First-principles data

| Crystal | Symmetry | Case | Method | Remark | Result |
|---|---|---|---|---|---|
| monoclinic Ga₂O₃ | - | Sn_Ga-V_O associate, on the Ga site with 4 O neighbours at a mean 1.84 Å and the O site with 3 Ga neighbours at a mean 1.91 Å, net spin 1 μB at charge +2 and 0 μB at charge +1, in a metastable form at charge +2 | DFT-r2SCAN | one charge is never the lowest (negative U); the pair isn't bound at some charges; such values missed their lab check | reorganization energy in charge state +2, from the optimized geometry of charge state +1 0.76 eV; Huang-Rhys parameter for charge state +2, from the relaxed geometry of charge state +1 25; effective phonon energy ħΩ in charge state +2, along the +2/+1 configuration coordinate 22 meV; reorganization energy in charge state +1, from the optimized geometry of charge state +2 0.91 eV; Huang-Rhys parameter for charge state +1, from the relaxed geometry of charge state +2 28; effective phonon energy ħΩ in charge state +1, along the +2/+1 configuration coordinate 25 meV |
| rutile SnO2 | P42/mnm | Ga on Sn's site, net spin 1 μB at charge 0 and 0 μB at charge -1 | DFT-r2SCAN | from an extrapolated curve; such values missed their lab check | reorganization energy in charge state 0, from the optimized geometry of charge state -1 0.31 eV; Huang-Rhys parameter for charge state 0, from the relaxed geometry of charge state -1 4.7 |
| 4H-SiC | P63mc | P on C's site next to a vacancy of C, on the quasi-cubic site of C and the quasi-cubic site of C, net spin 0 μB at charge +3 and 1 μB at charge +2 | DFT-r2SCAN | the pair isn't bound at some charges; such values missed their lab check | reorganization energy in charge state +3, from the optimized geometry of charge state +2 0.51 eV; Huang-Rhys parameter for charge state +3, from the relaxed geometry of charge state +2 12; effective phonon energy ħΩ in charge state +3, along the +3/+2 configuration coordinate 38 meV; reorganization energy in charge state +2, from the optimized geometry of charge state +3 0.53 eV; Huang-Rhys parameter for charge state +2, from the relaxed geometry of charge state +3 12; effective phonon energy ħΩ in charge state +2, along the +3/+2 configuration coordinate 39 meV |
| monoclinic ZrO2 | P21/c | Se on O's site, on the O site with 4 Zr neighbours at a mean 2.21 Å, net spin 0 μB at charge +6 and 1 μB at charge +5, in a metastable form at charge +6 | HISS | it has rearranged away from the named sites; one charge is never the lowest (negative U); an unsure charge correction; such values missed their lab check | reorganization energy in charge state +6, from the optimized geometry of charge state +5 2.38 eV; reorganization energy in charge state +5, from the optimized geometry of charge state +6 3.32 eV |